[r2SCAN] amorphous Ga-Zn oxide (Ga:Zn = 2:1), Zn atom (bonded to 5 O at 1.94 to 2.50 Å), defect-free, quenched sample 5 (remark: such values missed their lab check; a learned potential made the glass): quadrupole coupling C_Q of ⁶⁷Zn = 25.2 MHz, field-gradient asymmetry η = 0.67
[HSE06] 2H-tungsten diselenide, tungsten vacancy defect adjacent to an oxygen-for-selenium substitution (Vac_{W}–O_{Se}), 2H polytype, at the measured lattice, charge -1, Cs symmetry, local vibrational mode: the 3rd highest of 4 (remark: the ground state's spin is unsure; may lie within the host's longitudinal optical band): harmonic wavenumber = 319 cm-1
[binary-encounter-Bethe (BEB) theory on G0W0 levels//ωB97X-D3(BJ)] gaseous MoF4, name: molybdenum tetrafluoride (remark: not checked against measurements): total electron-impact ionization cross section at 12 eV = 0.129 Å², total electron-impact ionization cross section at 15 eV = 0.332 Å², total electron-impact ionization cross section at 20 eV = 1.68 Å², total electron-impact ionization cross section at 30 eV = 4.41 Å², total electron-impact ionization cross section at 50 eV = 7.24 Å², total electron-impact ionization cross section at 70 eV = 8.50 Å²
[r2SCAN] beta-gallia (C2/m, monoclinic), antimony-for-gallium substitution (Sb_{Ga}), on Ga bonded to 6 O at 2.00 Å on average, magnetization 1 μB per cell at charge +1 and 0 μB per cell at charge 0 (remark: one charge is never the lowest (negative U); from an extrapolated curve; such barriers missed their lab check, and real ones can be far lower): classical capture barrier from the configuration-coordinate curves (electron capture at charge +1) = 0.04 eV, Marcus capture barrier (electron capture at charge +1) = 0.05 eV
[r²SCAN-D4/SMD//B3LYP-D4] aqueous-phase Si–C scission by F⁻ in the SiF₃-CH₂Si(OH)₃ cluster model of SiC or SiCO, 3 additional explicit H₂O, etchant at 1 mol L⁻¹, associative reaction path (remark: this method missed its lab check): Gibbs energy barrier at 25 °C (largest rise from the reactants or any minimum reached first, even off the path) = 108.6 kJ/mol, log10 of the Eyring rate per bond in s⁻¹ (25 °C, 1 mol/L of etchant) = -6.2
[DD-PBE0 on HSE06 geometries] rutile (titania), nickel-for-titanium substitution (Ni_{Ti}), charge +1, spin 1/2, about C1 symmetry, nucleus: Ti with 6 O at 1.82 to 2.24 Å, 2.24 Å from the atom with the most spin (remark: hardly checked against measurements for such a metal; this charge is never the stable one; the ground state is unsure): isotropic ⁴⁷Ti hyperfine coupling a = 1.76 MHz, axial ⁴⁷Ti hyperfine coupling b (A∥ = a + 2b) = -0.08 MHz
[HSE06 on r²SCAN geometries] amorphous indium gallium zinc oxide with an atomic ratio of In:Ga:Zn = 1:3:6, O atom (bonded to 1 In, 1 Ga and 2 Zn at 1.85 to 2.28 Å), melt-quench model no. 5, without defects (remark: such values missed their lab check; a learned potential made the glass; the sign means little, as η is near 1): quadrupole coupling C_Q of ¹⁷O = -3.12 MHz
[r²SCAN+rVV10] perovskite-phase BaTiO₃ with Nb occupying 1 of the Ti sites and N occupying 1 of the O sites in 8 formula units, lowest-energy arrangement identified, zero stress, space group Cm (No. 8) (remark: not checked against measurements): share of O in the valence band edge = 0.63, share of N in the valence band edge = 0.29, share of Nb in the valence band edge = 0.05, share of Ti in the conduction band edge = 0.73, share of Nb in the conduction band edge = 0.18, share of O in the conduction band edge = 0.07